Simulation summary

Q: What does r2SCAN+rVV10 give for calcium fluoride (111)/RbO(011)?
A: The interfacial work of separation is 0.172 J m-2, the shortest nearest-neighbor distance across the interface is 2.93 angstrom and the interfacial dipole energy is 0.412 eV.

Task: estimate the r2SCAN+rVV10 result for cubic zinc sulfide (110)/InGaN2(100) [wurtzite (11-20)].
Answer: interfacial work of separation 0.924 J m-2, shortest nearest-neighbor distance across the interface 1.96 angstrom and interfacial dipole energy 0.948 eV

Task: estimate the r2SCAN+rVV10 result for tin dioxide (101)/monoclinic gallium oxide (100).
Answer: interfacial work of separation 1.26 J m-2, shortest nearest-neighbor distance across the interface 1.89 angstrom and interfacial dipole energy 0.826 eV

Task: estimate the r2SCAN+rVV10 result for HgIn(10-14)/strontium sulfide (100), fit 2 (remark: this method failed a lab check: work of separation).
Answer: interfacial work of separation 0.550 J m-2

Q: What does r2SCAN+rVV10 give for praseodymium dihydride (110)/aluminum nitride (11-20), fit 2 (remark: this method failed a lab check: work of separation)?
A: The interfacial work of separation is 1.51 J m-2.

Task: estimate the r2SCAN+rVV10 result for cuprous oxide (111)/magnesium germanium phosphide (100).
Answer: interfacial work of separation 1.57 J m-2, shortest nearest-neighbor distance across the interface 2.01 angstrom and interfacial dipole energy -0.242 eV

Q: What does r2SCAN+rVV10 give for barium fluoride (111)/strontium chloride (111)?
A: The interfacial work of separation is 0.385 J m-2, the shortest nearest-neighbor distance across the interface is 2.35 angstrom and the interfacial dipole energy is -0.912 eV.

Task: estimate the r2SCAN+rVV10 result for t-ZrO2(001)/tetragonal lead titanate (100).
Answer: interfacial work of separation 1.41 J m-2, shortest nearest-neighbor distance across the interface 1.92 angstrom and interfacial dipole energy 0.806 eV

Q: What does r2SCAN+rVV10 give for yttrium dihydride (111)/aluminum nitride (0001)A, fit 2 (remark: this method failed a lab check: work of separation)?
A: The interfacial work of separation is 2.32 J m-2.

Task: estimate the r2SCAN+rVV10 result for cubic cadmium sulfide (110)/barium zirconate (110).
Answer: interfacial work of separation 1.18 J m-2, shortest nearest-neighbor distance across the interface 2.43 angstrom and interfacial dipole energy 0.954 eV

Task: estimate the r2SCAN+rVV10 result for silicon(100)/cubic hafnium oxide (110).
Answer: interfacial work of separation 1.70 J m-2, shortest nearest-neighbor distance across the interface 1.66 angstrom and interfacial dipole energy 2.13 eV

Q: What does r2SCAN+rVV10 give for barium zirconate (100)/strontium titanate (100)?
A: The interfacial work of separation is 1.73 J m-2, the shortest nearest-neighbor distance across the interface is 1.93 angstrom and the interfacial dipole energy is -0.979 eV.

Task: estimate the r2SCAN+rVV10 result for lanthanum vanadate (010)/Sr2Sn(001).
Answer: interfacial work of separation 0.837 J m-2, shortest nearest-neighbor distance across the interface 2.28 angstrom and interfacial dipole energy 0.865 eV

Task: estimate the r2SCAN+rVV10 result for P6422 TaSi2(10-10) on Fm-3m CaS(100), fit 2 (remark: this method failed a lab check: work of separation).
Answer: interfacial work of separation 1.33 J m-2

Q: What does r2SCAN+rVV10 give for TbHg(100)/nickel monosilicide (001)?
A: The interfacial work of separation is 3.51 J m-2, the shortest nearest-neighbor distance across the interface is 2.68 angstrom and the contact potential difference is -1.48 eV.

Q: What does r2SCAN+rVV10 give for Pd3B(010)/aluminum nitride (11-20) (remark: this method failed a lab check: work of separation)?
A: The interfacial work of separation is 2.20 J m-2.

Task: estimate the r2SCAN+rVV10 result for sodium iodide (100)/Ca2AsI(10-14).
Answer: interfacial work of separation 0.614 J m-2, shortest nearest-neighbor distance across the interface 2.91 angstrom and interfacial dipole energy -0.276 eV

Task: estimate the r2SCAN+rVV10 result for I-4 Zr3Te(100) on P4mm PbTiO3(100) (remark: this method failed a lab check: work of separation).
Answer: interfacial work of separation 2.68 J m-2

Q: What does r2SCAN+rVV10 give for sodium fluoride (100)/ruthenium monosilicide (100)?
A: The interfacial work of separation is 0.751 J m-2, the shortest nearest-neighbor distance across the interface is 2.34 angstrom and the interfacial dipole energy is -1.44 eV.

Q: What does r2SCAN+rVV10 give for ruthenium(0001)/barium magnesium niobate (11-20) (remark: this method failed a lab check: work of separation)?
A: The interfacial work of separation is 1.47 J m-2.

Task: estimate the r2SCAN+rVV10 result for Fm-3m NaF(100) on I4/mmm Na2HgO2(001), fit 2.
Answer: interfacial work of separation 0.904 J m-2, shortest nearest-neighbor distance across the interface 2.20 angstrom and interfacial dipole energy 1.07 eV

Q: What does r2SCAN+rVV10 give for Fm-3m Pd(100) on Im-3m Mo(100), fit 2?
A: The interfacial work of separation is 4.60 J m-2, the shortest nearest-neighbor distance across the interface is 2.46 angstrom and the contact potential difference is 1.10 eV.

Task: estimate the r2SCAN+rVV10 result for copper indium diselenide (110)/cubic copper(I) iodide (110).
Answer: interfacial work of separation 0.734 J m-2, shortest nearest-neighbor distance across the interface 2.34 angstrom and interfacial dipole energy 0.193 eV

Q: What does r2SCAN+rVV10 give for titanium dioxide (112) (I4_1/amd)/cadmium cyanamide (11-20), fit 3?
A: The interfacial work of separation is 0.596 J m-2, the shortest nearest-neighbor distance across the interface is 2.11 angstrom and the interfacial dipole energy is 1.58 eV.